DFT results

An ordered monolayer of the phosphonic acid C11H25O3P (R-PO(OH)2 → RPO3H* + ½ H2, R = undecyl) on Cu(100) (clean surface) (molecules packed at 5.26 per nm², 2 to a cell) was studied in BEEF-vdW on rev-vdW-DF2 geometries (remark: not checked against measurements), where its work function of the uncoated surface equals 4.73 eV.